First-principles data

| crystal | space group | theory | remark | energy of mixing from VIr3 and VRh3 in the Pm-3m structure [meV/atom] |
|---|---|---|---|---|
| tetragonal VIrRh2 | P4/mmm, tetragonal | WC | doubtful: it includes the strain energy of another functional's geometry | -5.758 |